4H-SiC, B_Si-S_C pair, 4H polytype, charge +1, on the Si site with 4 C at 1.88 to 1.89 Å and the C site with 4 Si at 1.88 to 1.90 Å, atom: S with 1 B at 2.07 Å and 3 Si at 2.18 to 2.19 Å, part of the defect; PBEsol ΔSCF on r2SCAN geometries (remark: such values missed their lab check, which had only other elements); S 2p BE shift referenced to the sulfur-on-carbon defect with charge +2: -0.70 eV